Relaxed structures from a DFT study of Sc on Mg's site next to a vacancy of Mg in MgO (Fm-3m)

They can include metastable forms, forms that only their symmetry keeps from distorting, and reference structures, such as a clean host or a free molecule. Many lattices were held, and may come from another functional. Learned potentials proposed many of the starting structures, and made any amorphous part.

A supercell with the defect (78 Mg, 80 O and 1 Sc atoms, net moment 1 μB), relaxed in HSE06:
159
Lattice="4.2038 8.4076 -8.4076 8.4076 8.4076 4.2038 8.4076 -8.4076 4.2038" pbc="T T T"
Mg 4.194 6.292 -6.309
O 6.305 6.28 -6.305
Mg 6.305 8.286 -6.302
O 8.378 8.429 -6.305
Mg 12.613 0.01 -4.201
O 8.402 2.1 -4.205
Mg 10.499 2.1 -4.205
Mg 4.208 4.198 -4.211
O 6.307 4.202 -4.205
Mg 8.404 4.199 -4.207
O 10.492 4.204 -4.22
Mg 12.612 4.167 -4.155
O 4.208 6.311 -4.211
Mg 6.308 6.292 -4.197
O 8.398 6.312 -4.21
Mg 10.495 6.301 -4.197
O 12.614 6.298 -4.201
O 6.304 8.426 -4.229
Mg 8.403 8.423 -4.206
O 10.506 8.406 -4.209
Mg 12.593 8.427 -4.196
O 8.402 10.51 -4.21
Mg 10.507 10.522 -4.202
O 10.527 12.612 -4.192
O 12.621 14.72 -4.197
O 8.404 -0.006 -2.102
Mg 10.502 0.003 -2.106
O 12.639 0.02 -2.102
O 2.103 2.091 -2.121
Mg 4.209 2.102 -2.109
O 6.304 2.099 -2.098
Mg 8.401 2.094 -2.103
O 10.486 2.086 -2.105
O 14.714 2.104 -2.104
Mg 12.569 2.16 -2.099
O 4.215 4.207 -2.114
Mg 6.305 4.2 -2.097
O 8.4 4.205 -2.107
Mg 10.478 4.206 -2.099
O 12.48 4.194 -2.111
Mg 12.617 6.249 -2.066
Mg 16.809 6.249 -2.064
O 6.304 6.313 -2.104
Mg 8.405 6.312 -2.101
O 10.494 6.316 -2.107
O 14.713 6.437 -2.11
O 8.402 8.412 -2.107
Mg 10.51 8.403 -2.102
O 12.601 8.414 -2.108
Mg 14.712 8.446 -2.073
Mg 8.407 10.519 -2.102
O 10.507 10.507 -2.105
Mg 12.605 10.51 -2.101
O 14.713 10.512 -2.105
Mg 10.498 12.61 -2.113
O 12.613 12.609 -2.1
Mg 14.714 12.601 -2.102
Mg 12.67 4.2 -0.058
Mg 16.755 4.2 -0.057
Mg 6.3 -2.096 -0.004
O 8.41 -2.099 0.001
Mg 10.509 -2.097 -0.016
O 2.102 0.024 0.03
Mg 4.202 0.011 0.001
O 6.301 0.003 0.006
Mg 8.406 0 -0.005
O 10.515 0 -0.004
Mg 12.616 0.016 -0.006
Mg 2.103 2.146 -0.041
O 4.197 2.103 0.004
Mg 6.315 2.102 -0.001
O 8.409 2.097 0.001
Mg 10.509 2.114 -0.003
O 12.616 2.101 -0.006
Mg 14.713 2.163 0.042
Mg 4.204 4.168 0.05
O 6.322 4.204 -0.012
Mg 8.411 4.204 0
O 10.495 4.204 0.009
Mg 14.712 6.241 -0.041
Mg 6.32 6.299 0.009
O 8.409 6.309 0
Mg 10.512 6.297 -0.002
O 12.612 6.302 -0.002
O 16.813 6.302 -0.001
Mg 18.917 6.298 -0.001
Mg 8.41 8.408 0
O 10.51 8.403 -0.003
Mg 12.617 8.399 -0.005
O 14.71 8.416 0.01
Mg 16.806 8.399 -0.002
O 18.92 8.407 0.005
Mg 10.51 10.5 -0.011
O 12.611 10.509 -0.003
Mg 14.713 10.508 0.008
O 10.514 12.615 -0.008
O 14.712 4.191 0.127
Mg 10.511 -4.223 2.05
Mg 6.308 -4.207 2.104
O 8.399 -4.201 2.092
Mg 4.212 -2.116 2.101
O 6.301 -2.094 2.105
Mg 8.389 -2.109 2.08
O 10.513 -2.092 2.101
Mg 12.63 -2.107 2.079
Mg 6.307 0.007 2.102
O 8.413 -0.01 2.106
Mg 10.513 0.013 2.086
O 12.615 -0.004 2.103
Mg 14.715 0.007 2.105
O 6.329 2.087 2.103
Mg 8.413 2.1 2.101
O 10.511 2.097 2.101
Mg 12.612 2.114 2.101
O 14.711 2.086 2.125
Mg 4.245 2.163 2.106
O 4.337 4.196 2.094
Mg 6.338 4.208 2.108
O 8.417 4.205 2.105
Mg 10.519 4.205 2.09
O 12.598 4.203 2.119
Mg 14.711 4.211 2.126
O 16.825 4.204 2.117
O 6.322 6.317 2.104
Mg 8.413 6.312 2.105
O 10.511 6.315 2.108
Mg 12.618 6.298 2.095
O 14.709 6.315 2.116
Mg 16.804 6.297 2.092
O 18.923 6.314 2.1
O 8.414 8.412 2.107
Mg 10.513 8.409 2.094
O 12.606 8.408 2.106
Mg 14.71 8.397 2.095
O 10.51 -4.209 4.067
O 8.414 -6.306 4.207
O 12.609 -2.11 4.208
O 10.511 -0.006 4.19
Mg 12.631 0.02 4.213
O 14.713 -0.007 4.207
O 8.413 2.099 4.204
Mg 10.51 2.111 4.2
O 12.608 2.1 4.208
Mg 14.716 2.101 4.208
O 16.816 2.099 4.205
Mg 8.41 4.203 4.205
O 10.507 4.202 4.205
Mg 12.609 4.203 4.204
O 14.709 4.206 4.213
Mg 16.813 4.203 4.198
Mg 10.512 6.292 4.192
O 12.605 6.312 4.213
Sc 10.51 -2.18 4.283
O 12.621 0.006 6.304
Mg 14.712 -0.006 6.312
Mg 12.616 2.102 6.309
O 14.716 2.099 6.307
Mg 16.812 2.104 6.301
O 12.609 4.201 6.303
